Q: What does DFT (r2SCAN) give for Si-doped InN (P63mc, 6.25% of In sites substituted, 2.0×10²¹ cm⁻³) (periodically doped with neutral impurities, r2SCAN cell parameters from before doping, excluding SOC) (remark: not checked against measurements)?
A: The shift of the valence band edge on doping (aligned at the host's cores) is -0.037 eV, the spectral weight kept by the valence band edge is 77 % and the share of the valence band edge on Si is 0.2 %.

Q: What does r²SCAN+rVV10 give for the reaction N2H4(g) → N2H3* + H* (dissociative adsorption; N2H3 goes to the In atom and H to the N atom) at two bonded surface atoms (bare In and bare N) on clean InN(11-20) (1.40 nm² cell)?
A: The zero-point correction to the activation barrier (from the adsorbed state) is -0.03 eV, the zero-point correction to the transition-state energy (relative to the separated reactants) is 0.02 eV, the zero-point correction to the adsorption energy before reaction is 0.05 eV and the zero-point correction to the reaction energy (from the separated reactants to the product) is 0.02 eV.

Q: What does DFT (PBEsol) give for Sr/W-codoped HfO2 in the antipolar Pbca phase, 6.25 cation% Sr and 6.25 cation% W (zero stress, one Hf28Sr2W2O64 special quasirandom structure (SQS)) (remark: not checked against measurements)?
A: The shortest edge of the pseudocubic cell is 5.023 Å, the middle edge of the pseudocubic cell is 5.077 Å and the longest edge of the pseudocubic cell is 5.228 Å.

Q: What does rev-vdW-DF2 give for the reaction ScBr* → Sc* + Br* on Sc/Si-terminated ScSi(010) (axes c < a < b)?
A: The Sc-Br distance in the transition state (breaking bond) is 3.69 Å, the magnitude of the transition state's imaginary frequency (rigid slab) is 41 cm-1, the net Bader charge on the adsorbate in the transition state is -0.40 e and the zero-point correction to the forward barrier is -0.01 eV.